Simulation summary

a free-standing (001) film of 6 cation layers cut from antipolar orthorhombic (Pbca) ZrO2, indexed on a 10.1 × 5.3 × 5.1 Å cell, with 2 HF taken up on each face per 53 Å² cell
functional: r2SCAN+rVV10
remark: not checked against measurements; the bare film is only metastable; sensitive to the arrangement of H
ionisation energy change ΔIE from the bare film (bulk band-edge reference, two-face average): 0.12 eV

Pca2_1 HfO2 (011) slab in vacuum (8 cation layers), polar axis c, with 1 HCl taken up on each face per 37 Å² cell
functional: r2SCAN+rVV10
remark: not checked against measurements; the bare film is only metastable; it may have no barrier to the lower form; sensitive to the arrangement of H; only metastable
ionisation energy change ΔIE from the bare film (bulk band-edge reference, two-face average): 2.02 eV

Pca2_1 Hf0.5Zr0.5O2 (001) slab in vacuum (3 cation layers), polar axis c, Hf and Zr in alternate planes, with 1 × (OH⁻ added on the positive face and H⁺ added on the negative face) per 26 Å² cell
functional: HSE06 on r2SCAN+rVV10 geometries
remark: not checked against measurements; the bare film is only metastable; sensitive to the arrangement of H
ionisation energy change ΔIE from the bare film (bulk band-edge reference, two-face average): -0.44 eV